WC run on CdZn3S2Se2 (P3m1, no. 156), (0001) plane strained biaxially by -1.2% finished: hole conductivity effective mass (directional harmonic mean) = 0.314 mₑ, E(ε) − E(0) = 2.576 meV/atom, average in-plane normal stress (+ tensile, − compressive) = -1.481 GPa
PBE run on Sr3Ti2SnO9 (P4/mmm, no. 123) (remark: doubtful) finished: hole conductivity effective mass (directional harmonic mean) = 1.182 mₑ
r2SCAN run on HfSi3O8 (C222, no. 21) (remark: doubtful: two programs disagree under PBEsol) finished: hole conductivity effective mass (directional harmonic mean) = 2.350 mₑ
PW91 run on Al3PAs2 (P3m1, no. 156) finished: hole conductivity effective mass (directional harmonic mean) = 0.275 mₑ
PBE+D3 run on ordered Ga0.4Al0.6As (I-4m2, no. 119), pressurized to 6 GPa finished: hole conductivity effective mass (directional harmonic mean) = 0.201 mₑ
PBEsol+D3 run on ordered Na0.5Li0.5S (P3m1, no. 156), (0001) plane strained biaxially by +1.5% (remark: doubtful) finished: hole conductivity effective mass (directional harmonic mean) = 1.289 mₑ
PBE run on CuMnO2 (P-1), at 4.5 GPa (remark: doubtful) finished: hole conductivity effective mass (directional harmonic mean) = 3.627 mₑ
PBEsol run on ordered InSe0.5S0.5, isolated sheet finished: hole conductivity effective mass (directional harmonic mean) = 4.404 mₑ, average in-plane Young's modulus of the sheet = 51.74 N/m
rev-vdW-DF2 run on Al4B4N7P (Pmm2) finished: hole conductivity effective mass (directional harmonic mean) = 1.056 mₑ
RPBE run on BaCaTi2O6 (P4/mmm, no. 123), [110]–[001] shear strain: +5.4% (remark: doubtful) finished: hole conductivity effective mass (directional harmonic mean) = 1.201 mₑ
PBEsol+U run on Cd3MgS3Se (R3m) finished: hole conductivity effective mass (directional harmonic mean) = 0.367 mₑ
PBE run on hexagonal La2O3, (0001) in-plane biaxial strain of +3%, no out-of-plane cell relaxation finished: hole conductivity effective mass (directional harmonic mean) = 1.760 mₑ
rSCAN run on Cs3YBr6 (Fm-3m, no. 225), pressurized to 6 GPa (remark: doubtful) finished: hole conductivity effective mass (directional harmonic mean) = 0.892 mₑ
revPBE+D3(BJ) run on Zn2GeSiN4 (Pc, no. 7), (010) plane strained biaxially by -3% finished: hole conductivity effective mass (directional harmonic mean) = 1.090 mₑ
PBEsol run on In3AlGa2P6 (P31m, no. 157) finished: hole conductivity effective mass (directional harmonic mean) = 0.238 mₑ, Voigt–Reuss–Hill shear modulus = 38.46 GPa, VRH Young's modulus = 98.33 GPa, c11 = 127.4 GPa, c12 = 50.49 GPa
GFN1-xTB (tight binding) run on W3MoSSe7 (P3m1, no. 156), (0001) plane strained biaxially by -1% (remark: doubtful: it relaxed to a cell whose proportions differ from the given one's by over 8%) finished: hole conductivity effective mass (directional harmonic mean) = 1.124 mₑ, E(ε) − E(0) = 2.318 meV/atom, average in-plane normal stress (+ tensile, − compressive) = -2.008 GPa